| Crystal | Symmetry | Case | Functional | Remark | Result |
|---|---|---|---|---|---|
| the reaction CH3N(CH3)CH2CH* → N(CH3)2* + CH2CH* on Ni/Si-terminated NiSi(010) (axes b < a < c) | - | - | RPBE//rev-vdW-DF2 | not checked against measurements | reaction energy with each species adsorbed separately -0.25 eV |
| the reaction Rh(CH2CHCH2)(CO)2* → Rh(CO)2* + CH2CHCH2* on Al/Rh-terminated RhAl(110) precovered with 2.0 CH2CHCH2 per nm² | - | 1.01 nm² cell | RPBE//rev-vdW-DF2 | the saddle has no imaginary mode on a rigid slab; the saddle is mainly another motion than the bond's breaking | E_TS − E_IS, with the adsorbed reactant as initial state 0.89 eV; transition-state level on the energy profile, with the gas-phase reactant as zero 0.18 eV; ΔΔE_TS (covered − clean, each vs. gas phase) 0.87 eV |
| pristine Ir(111) slab | - | band of the rock of CH3 bonded to Si (mixed with the antisymmetric Si-C stretch of CH3 bonded to Si; the 2nd highest in wavenumber of 3 such; 2 modes per cell) at the reacting site after the step SiMe3* → SiMe2* + Me* (earlier: SiMe3(NMe2) dissociates at its bond to NMe2), 1.0 nm² per periodic cell | r2SCAN+rVV10 | such values missed their lab check in r2SCAN+rVV10; the product may have lower forms | min. harmonic freq. in the band 734 cm-1; harmonic wave number of the uppermost mode in the band 740 cm-1 |
| wurtzite AlN | P63mc, No. 186 | Sb atom occupying a N lattice site, charge +2, spin 1, about Cs symmetry, nucleus: Sb with 4 Al at 2.44 to 2.56 Å, part of the defect and with the most spin | HSE06 | - | f component of the site's PAW-sphere spin magnetisation 0.001 electrons |
| alpha-Al2O3 | - | N–Zr complex (N(O)–Zr(Al)), charge +1, spin 1/2, about C1 symmetry, nucleus: O with 4 Al at 1.87 to 2.00 Å, 2.73 Å from the atom with the most spin | HSE06 | - | ¹⁷O HFC principal value A_ii (lowest in magnitude) -1.03 MHz; oxygen-17 hyperfine interaction tensor eigenvalue with the middle absolute value -1.05 MHz; largest-magnitude principal value of the ¹⁷O hyperfine tensor -11.2 MHz; core-polarisation term of the isotropic ¹⁷O HFCC 2.49 MHz |
| Al7BN8 | Cm, No. 8 | Cr atom occupying a B lattice site, alloy with ordered site occupancies | r²SCAN | - | unpaired-spin count for q = +3 0.0; unpaired-spin count for q = +2 1; unpaired-spin count for q = +1 2; unpaired-spin count for q = 0 3; unpaired-spin count for q = -1 4; unpaired-spin count for q = -2 5 |
| a-In-Ga-O (cation ratio In:Ga = 1:5) | - | hydroxyl's O at interstitial H (charge -1; with two electrons trapped on metals) | r²SCAN | such values missed their lab check; a learned potential made the glass; some sites may ionize in a larger cell; some sites aren't minima in HSE06; most sites include a lasting rearrangement of the glass; most sites are probably less stable than at charge +1 | site-averaged magnitude of C_Q for ¹⁷O (33 sites) 6.08 MHz; ¹⁷O NMR quadrupolar coupling magnitude abs(C_Q), lowest of 33 sites 3.97 MHz; max abs(C_Q) of ¹⁷O over 33 sites 7.33 MHz; variability (1 SD) in the magnitude of the ¹⁷O QCC (C_Q) across 33 sites 0.83 MHz; size of the quadrupole coupling C_Q of ¹⁷O, mean over the 11 sites where it's bonded to 2 Ga 6.17 MHz; size of the quadrupole coupling C_Q of ¹⁷O, mean over the 4 sites where it's bonded to 3 Ga 5.75 MHz |
| V_N–2H complex near the interface of Si3N4 on the polar Al0.25Ga0.75N faces | - | 1.4 Å from interface 1 on the Al0.25Ga0.75N side, metal-face Al0.25Ga0.75N(0001) in contact with Si3N4 | HSE06 | one site in one model; the passivant doesn't stay bonded at the defect; its depth differs with its charge; not checked against measurements | binding energy (positive if bound) relative to 2 separate atoms of interstitial H 5.8 Å into the Al0.25Ga0.75N (Fermi level at the VBM of Al0.25Ga0.75N) -0.76 eV; binding energy (positive if bound) relative to 2 separate atoms of interstitial H 5.8 Å into the Al0.25Ga0.75N (Fermi level at mid-gap of Al0.25Ga0.75N) 0.53 eV |
| Pca2₁ ZrO2 with Ge on 6.25% and Sn on 6.25% of the cation sites | - | zero stress, one Zr28Ge2Sn2O64 special quasirandom structure (SQS) | LDA | not checked against measurements | unit-cell parameter a 5.237 Å; cell parameter b 4.994 Å; c 5.025 Å |
| amorphous In-Ga-Zn oxide (In:Ga:Zn = 1:3:6) | - | O atom (bonded to 1 In, 2 Ga and 1 Zn; 3.43 Å from the defect) at an O vacancy (charge +2; the missing O was bonded to 2 Ga and 2 Zn; nearest metals Zn at 2.1 Å, Ga at 2.5 Å, Zn at 2.5 Å, Ga at 3.3 Å and Ga at 3.3 Å) | r²SCAN | such values missed their lab check; a learned potential made the glass; includes a lasting rearrangement of the glass | ¹⁷O quadrupolar coupling constant C_Q -1.44 MHz; electric field gradient asymmetry parameter 0.58 |
| m-ZrO2 | - | F–N complex (F(O)–N(O)), charge +1, spin 1/2, on the O site with 3 Zr at a mean 2.09 Å and the O site with 3 Zr at a mean 2.09 Å, about C1 symmetry, nucleus: O with 3 Zr at 2.06 to 2.15 Å, 2.87 Å from the atom with the most spin | r2SCAN on HSE06 geometries | this charge is never the stable one; in a test radical the isotropic part was over 25% off the all-electron value | Fermi contact hyperfine coupling a_iso of ¹⁷O -5.72 MHz; A_dip(¹⁷O) (A∥ = A_iso + 2A_dip) -4.09 MHz |
| α-quartz SiO2 | P3221, No. 154 | S–Zr complex (S(O)–Zr(Si)), N↑ − N↓ equivalent to 1 μB at q = +3 and 0 μB at q = +2, higher-lying local minimum at q = +3 | HISS | it has rearranged away from the named sites; an unsure charge correction; such values missed their lab check | free-to-bound emission linewidth at 0 K (electron capture in charge state +3) 0.66 eV |